Q: What does r2SCAN+rVV10 on rev-vdW-DF2 geometries give for an ordered monolayer of the phosphonic acid C11H26NO3P (R-PO(OH)2 → RPO3H* + ½ H2, R = 11-aminoundecyl) on clean Cu(100) (Γ = 4.51 molecules nm⁻², 2/cell) (remark: this kind of calculation missed its lab check; such changes were mostly too negative)?
A: The change in work function on coating is -0.33 eV.

Q: What does r2SCAN+rVV10 on rev-vdW-DF2 geometries give for an ordered monolayer of the amine C8H19N (R-NH2 → RNH2*, R = octyl) on bare CoSi2(111), ending in a Si-Co-Si trilayer (Γ = 4.1 molecules nm⁻², 2/cell) (remark: this kind of calculation missed its lab check; such changes were mostly too negative; not every molecule is bonded to the surface)?
A: The change in work function on coating is -2.53 eV.

Q: What does r2SCAN+rVV10 on rev-vdW-DF2 geometries give for an ordered monolayer of the alcohol C10H5F17O (R-OH → RO* + ½ H2, R = 1H,1H,2H,2H-perfluorodecyl) on clean Ru(0001) (Γ = 2.27 molecules nm⁻², 1/cell) (remark: this kind of calculation missed its lab check; such changes were mostly too negative)?
A: The change in work function on coating is -0.06 eV.

Task: estimate the r2SCAN+rVV10 on rev-vdW-DF2 geometries result for an ordered monolayer of the phosphonic acid C18H39O3P (R-PO(OH)2 → RPO3H* + H*, R = octadecyl, H* on a surface anion) on bare RuO2(110) (3.4 molecules per nm², 2 per cell) (remark: this kind of calculation missed its lab check; r2SCAN+rVV10's magnetism here may be an artefact; such changes were mostly too negative; a proton has passed between the heads, so the equation gives their average form; without spin, though the layer may be magnetic).
Answer: change in work function on coating -0.41 eV

Task: estimate the optB88-vdW on rev-vdW-DF2 geometries result for an ordered monolayer of the carboxylic acid C12H24O2 (R-COOH → RCOO* + H*, R = undecyl, H* on a surface anion) on bare rutile TiO2(110) (2.61 molecules per nm², 1 per cell) (remark: this kind of calculation missed its lab check; sensitive to the slab's thickness; such changes were mostly too negative).
Answer: change in work function on coating (the step in the vacuum level, with no band bending) -1.46 eV

Task: estimate the optB88-vdW on rev-vdW-DF2 geometries result for an ordered monolayer of the sulfonic acid C4H10O3S (R-SO3H → RSO3* + ½ H2, R = butyl) on bare Rh(111) (3.22 molecules per nm², 1 per cell) (remark: this kind of calculation missed its lab check; such changes were mostly too negative; noisy by about 0.05 eV).
Answer: change in work function on coating -2.13 eV

Task: estimate the BEEF-vdW on rev-vdW-DF2 geometries result for an ordered monolayer of the phosphonic acid C12H27O3P (R-PO(OH)2 → RPO3* + H2, R = dodecyl) on bare Ni(111) (3.21 molecules per nm², 1 per cell) (remark: this kind of calculation missed its lab check; such changes were mostly too negative).
Answer: change in work function on coating -0.71 eV

Task: estimate the BEEF-vdW on rev-vdW-DF2 geometries result for an ordered monolayer of the thiol C6H5F9S (R-SH → RS* + ½ H2, R = 1H,1H,2H,2H-perfluorohexyl) on pristine NiAl(110) (Γ = 2.89 molecules nm⁻², 1/cell) (remark: this kind of calculation missed its lab check; such changes were mostly too negative).
Answer: change in work function on coating -0.02 eV

Q: What does rev-vdW-DF2 give for an ordered monolayer of the thiol C6HF5S (R-SH → RS* + ½ H2, R = pentafluorophenyl) on clean Ir(111) (Γ = 3.93 molecules nm⁻², 2/cell) (remark: this kind of calculation missed its lab check; such changes were mostly too negative)?
A: The change in work function on coating is -0.33 eV.

Task: estimate the BEEF-vdW on rev-vdW-DF2 geometries result for an ordered monolayer of the thiol C18H38S (R-SH → RS* + ½ H2, R = octadecyl) on bare WC(0001), ending in W (4.55 molecules per nm², 1 per cell) (remark: this kind of calculation missed its lab check; such changes were mostly too negative).
Answer: change in work function on coating -2.22 eV

Q: What does r2SCAN+rVV10 on rev-vdW-DF2 geometries give for an ordered monolayer of the amine C6H7N (R-NH2 → RNH2*, R = phenyl) on bare (010) facet of the β polymorph of Ga₂O₃ (Γ = 2.91 molecules nm⁻², 2/cell) (remark: this kind of calculation missed its lab check; such changes were mostly too negative)?
A: The change in work function on coating (the step in the vacuum level, with no band bending) is -1.45 eV.

Task: estimate the rev-vdW-DF2 result for an ordered monolayer of the alkyne C6H10 (Si-H* + R-C≡CH → Si-CH=CHR*, R = butyl) on Si(110), with one H on each top Si atom (4.79 molecules per nm², 2 per cell) (remark: this kind of calculation missed its lab check; such changes were mostly too negative).
Answer: change in work function on coating (the step in the vacuum level, with no band bending) -1.09 eV